dissociative ionization of gas-phase NbCl$_{4}$ by electron impact to give NbCl$_{3}$⁺ + Cl + 2e⁻ by r2SCAN-D4//ωB97X-D3(BJ) (remark: not checked against measurements) -> minimum energy thermochemically required for the reaction at 0 K 12.11 eV
gas-phase reaction e + ZrF$_{3}$Cl → ZrF$_{2}$Cl + F⁺ + 2e by ωB97M-V//ωB97X-D3(BJ) (remark: not checked against measurements) -> minimum energy thermochemically required for the reaction at 0 K 24.05 eV
the gas-phase dissociative ionization e⁻ + SnMe(NH2) → Sn(NH2)⁺ + CH3 + 2 e⁻ by r2SCAN-D4//ωB97X-D3(BJ) (remark: not checked against measurements) -> minimum energy thermochemically required for the reaction at 0 K 8.97 eV
gas-phase dissociative ionization e⁻ + In(MeCp)Me2 → In(MeCp)Me⁺ + CH3 + 2 e⁻ by B2GP-PLYP-D3(BJ)//ωB97X-D3(BJ) (remark: not checked against measurements) -> minimum energy thermochemically required for the reaction at 0 K 8.17 eV
gas-phase dissociative electron attachment e⁻ + SnMe(OH)3 → Sn(OH)3⁻ + CH3 by PBE0-D3(BJ)//ωB97X-D3(BJ) (remark: not checked against measurements) -> minimum energy thermochemically required for the reaction at 0 K -0.04 eV
gas-phase dissociative ionization e⁻ + iPr-amd → (CH3)2CHNCNCH(CH3)2⁺ + CH3 + 2 e⁻, parent molecule: the neutral radical of the N,N'-diisopropylacetamidinato ligand by PBE0-D3(BJ)//ωB97X-D3(BJ) (remark: not checked against measurements) -> minimum energy thermochemically required for the reaction at 0 K 9.28 eV
the gas-phase dissociative electron attachment e⁻ + SiCl(OH)3 → Si(OH)3⁻ + Cl by r2SCAN-D4//ωB97X-D3(BJ) (remark: not checked against measurements) -> minimum energy thermochemically required for the reaction at 0 K 3.86 eV
the gas-phase dissociative electron attachment e⁻ + Sr(O2CH)2 → Sr(O2CH)⁻ + O2CH by CCSD(T)//ωB97X-D3(BJ) (remark: not checked against measurements) -> minimum energy thermochemically required for the reaction at 0 K 4.84 eV
dissociative electron capture by gaseous GeF$_{3}$(OH) to give GeF$_{2}$(OH) + F⁻ by B2GP-PLYP-D3(BJ)//ωB97X-D3(BJ) (remark: not checked against measurements) -> minimum energy thermochemically required for the reaction at 0 K 1.99 eV
gas-phase ion-pair process e + C$_{2}$H$_{4}$ → CH$_{2}$⁺ + CH$_{2}$⁻ + e, parent molecule: ethylene by PBE0-D3(BJ)//ωB97X-D3(BJ) (remark: not checked against measurements) -> minimum energy thermochemically required for the reaction at 0 K 17.15 eV
gas-phase dissociative ionization e⁻ + InH2(NMe2) → InH(NMe2) + H⁺ + 2 e⁻ by CCSD(T)//ωB97X-D3(BJ) (remark: not checked against measurements) -> minimum energy thermochemically required for the reaction at 0 K 16.67 eV
dissociative electron attachment to gas-phase SiClI$_{3}$ yielding SiClI$_{2}$⁻ + I by ωB97M-V//ωB97X-D3(BJ) (remark: not checked against measurements) -> minimum energy thermochemically required for the reaction at 0 K -0.40 eV
gas-phase ion-pair formation e⁻ + AgCl(CNMe) → AgCl⁻ + CNMe⁺ + e⁻, CNMe: methyl isocyanide by r2SCAN-D4//ωB97X-D3(BJ) (remark: not checked against measurements) -> minimum energy thermochemically required for the reaction at 0 K 11.27 eV
gas-phase reaction e + InH$_{3}$ → InH$_{2}$ + H⁺ + 2e by CCSD(T)//ωB97X-D3(BJ) (remark: not checked against measurements) -> minimum energy thermochemically required for the reaction at 0 K 16.64 eV
gas-phase reaction e + CHI$_{2}$ → CI$_{2}$ + H⁺ + 2e by r2SCAN-D4//ωB97X-D3(BJ) (remark: not checked against measurements) -> minimum energy thermochemically required for the reaction at 0 K 17.50 eV
gas-phase dissociative ionization e⁻ + BCl3(thf) → BCl3 + THF⁺ + 2 e⁻, thf: tetrahydrofuran by PBE0-D3(BJ)//ωB97X-D3(BJ) (remark: not checked against measurements) -> minimum energy thermochemically required for the reaction at 0 K 9.76 eV
gas-phase ion-pair formation e⁻ + GeHMeCl2 → GeMeCl2⁺ + H⁻ + e⁻ by ωB97M-V//ωB97X-D3(BJ) (remark: not checked against measurements) -> minimum energy thermochemically required for the reaction at 0 K 10.27 eV
the gas-phase dissociative electron attachment e⁻ + Hf(CF3)(OMe)3 → Hf(CF3)(OMe)2⁻ + OCH3 by ωB97M-V//ωB97X-D3(BJ) (remark: not checked against measurements) -> minimum energy thermochemically required for the reaction at 0 K 4.64 eV
the gas-phase ion-pair formation e⁻ + MoCl(PMe3)2 → MoCl(PMe3)⁻ + PMe3⁺ + e⁻ by PBE0-D3(BJ)//ωB97X-D3(BJ) (remark: not checked against measurements) -> minimum energy thermochemically required for the reaction at 0 K 8.32 eV
formation of the GaO⁺/H⁻ ion pair in electron collisions with free Ga(O)H molecules by PBE0-D3(BJ)//ωB97X-D3(BJ) (remark: not checked against measurements) -> minimum energy thermochemically required for the reaction at 0 K 12.04 eV
gas-phase dissociative electron attachment e⁻ + MoO2(acac) → MoO(acac)⁻ + O, acac: acetylacetonato by PBE0-D3(BJ)//ωB97X-D3(BJ) (remark: not checked against measurements) -> minimum energy thermochemically required for the reaction at 0 K 5.35 eV
the gas-phase dissociative ionization e⁻ + Ir(allyl)(CO) → Ir(CO) + allyl⁺ + 2 e⁻ by B2GP-PLYP-D3(BJ)//ωB97X-D3(BJ) (remark: not checked against measurements) -> minimum energy thermochemically required for the reaction at 0 K 11.11 eV
the gas-phase dissociative electron attachment e⁻ + LuOCl → LuCl + O⁻ by ωB97M-V//ωB97X-D3(BJ) (remark: not checked against measurements) -> minimum energy thermochemically required for the reaction at 0 K 3.94 eV
gas-phase ion-pair formation e⁻ + Rh(hfac)(C2H4)2 → Rh(C2H4)2⁺ + hfac⁻ + e⁻, hfac: hexafluoroacetylacetonato by B2GP-PLYP-D3(BJ)//ωB97X-D3(BJ) (remark: not checked against measurements; a ground state's spin is unsure) -> minimum energy thermochemically required for the reaction at 0 K 7.07 eV
gas-phase dissociative ionization e⁻ + TiCl3(NHMe) → TiCl3 + NHMe⁺ (rearranged) + 2 e⁻ by CCSD(T)//ωB97X-D3(BJ) (remark: not checked against measurements; some of this molecule's thresholds have a large triples correction) -> minimum energy thermochemically required for the reaction at 0 K 9.45 eV
dissociative electron capture by gaseous CF$_{3}$CH$_{2}$CHF$_{2}$ to give CHF$_{2}$CH$_{2}$CF$_{2}$ + F⁻, parent molecule: 1,1,1,3,3-pentafluoropropane by B2GP-PLYP-D3(BJ)//ωB97X-D3(BJ) (remark: not checked against measurements) -> minimum energy thermochemically required for the reaction at 0 K 1.92 eV
the gas-phase dissociative ionization e⁻ + CrS3 → CrS2⁺ (rearranged) + S + 2 e⁻ by r2SCAN-D4//ωB97X-D3(BJ) (remark: not checked against measurements) -> minimum energy thermochemically required for the reaction at 0 K 10.69 eV
the gas-phase dissociative electron attachment e⁻ + Ge(OEt) → Ge⁻ + OEt by B2GP-PLYP-D3(BJ)//ωB97X-D3(BJ) (remark: not checked against measurements; a structure keeps a stray imaginary mode) -> minimum energy thermochemically required for the reaction at 0 K 2.59 eV
gas-phase dissociative ionization e⁻ + GaMe2(OH2) → GaMe(OH2)⁺ + CH3 + 2 e⁻ by r2SCAN-D4//ωB97X-D3(BJ) (remark: not checked against measurements) -> minimum energy thermochemically required for the reaction at 0 K 8.34 eV
the gas-phase dissociative electron attachment e⁻ + Sr(O2CH)2 → Sr(O2CH) + O2CH⁻ by B2GP-PLYP-D3(BJ)//ωB97X-D3(BJ) (remark: not checked against measurements) -> minimum energy thermochemically required for the reaction at 0 K 2.16 eV
SiF⁻ formation through loss of neutral SiH$_{3}$O in DEA to gaseous SiF(OSiH$_{3}$) by PBE0-D3(BJ)//ωB97X-D3(BJ) (remark: not checked against measurements) -> minimum energy thermochemically required for the reaction at 0 K 4.51 eV
the gas-phase dissociative electron attachment e⁻ + Al(CH2SiMe3)Cl2 → AlCl2 + CH2SiMe3⁻ by ωB97M-V//ωB97X-D3(BJ) (remark: not checked against measurements) -> minimum energy thermochemically required for the reaction at 0 K 2.89 eV